Simulation summary

| Formula | Symmetry | System | Method | Remark | Result |
|---|---|---|---|---|---|
| Sc3CuO(110) surface | Cmcm | d_slab = 12.5 Å | GGA-PBEsol | - | DOS near E_F (about ±0.2 eV) 0.900 states/eV per atom |
| VMo2C2(11-20) surface | R-3m | d_slab = 8.9 Å | r²SCAN | - | DOS near E_F (about ±0.2 eV) 0.621 states/eV per atom |
| Cu3In(0001) surface | P6_3/mmc | d_slab = 4.3 Å | PBEsol+D3(BJ) | - | DOS near E_F (about ±0.2 eV) 0.436 states/eV per atom |
| Ni8SnAs2(001) surface | P-1 | d_slab = 18.0 Å | r²SCAN | - | DOS near E_F (about ±0.2 eV) 0.693 states/eV per atom |
| SrLa4Ag5(110) surface | P4/mmm | d_slab = 10.7 Å | HISS | - | DOS near E_F (about ±0.2 eV) 0.765 states/eV per atom |
| MnRhP(001) surface | Pnma | d_slab = 7.0 Å | HSE06 | - | DOS near E_F (about ±0.2 eV) 0.296 states/eV per atom; spin polarization P close to the Fermi level 0.26 %; largest atomic spin magnetic moment 4.038 Bohr magnetons |
| Ta5Ru(010) surface | Cmmm | d_slab = 20.5 Å | r²SCAN | - | DOS near E_F (about ±0.2 eV) 0.846 states/eV per atom |
| UHg2 | P6/mmm | - | PBEsol+SOC | doubtful: differences from other cells or methods may come from unequal k-meshes, smearings or other settings | DOS near E_F (about ±0.2 eV) 1.596 states/eV per atom; largest atomic spin magnetic moment 2.657 Bohr magnetons; highest atom-resolved orbital moment m_L in absolute value 1.739 Bohr magnetons |
| HfZrBiSb | P-3m1 | - | HSE06 | - | DOS near E_F (about ±0.2 eV) 0.279 states/eV per atom |
| Ru2AuAl3 | - | slab cut parallel to the (110) plane, ~11 Å thick, indexed on the ordered crystal's axes, outermost Al replaced by Mg | optPBE-vdW | - | DOS near E_F (about ±0.2 eV) 0.739 states/eV per atom |
| Fe3Pt4Ni2(100) surface | C2/m | d_slab = 7.8 Å | r²SCAN | - | DOS near E_F (about ±0.2 eV) 0.684 states/eV per atom; largest atomic spin magnetic moment 3.318 Bohr magnetons |
| Pd5Sn(100) surface | C2/m | d_slab = 8.3 Å | r2SCAN+SOC | - | DOS near E_F (about ±0.2 eV) 0.899 states/eV per atom |